Simulation summary

formula & theory & remark & result \\
\hline
Ga(111)/Ta2GaC(0001) stack & r2SCAN+rVV10 & - & interface separation energy 3.63 J/m2; shortest nearest-neighbor distance across the interface 2.66 angstrom; contact potential difference (CPD) -0.58 eV \\
Ga0.5Al0.5N/AlN heterojunction (substrate: GaN(0001)) & HSE06 + SOC & this method failed a lab check: barrier for holes & valence band offset ΔEv (positive if lower in AlN) 0.166 eV \\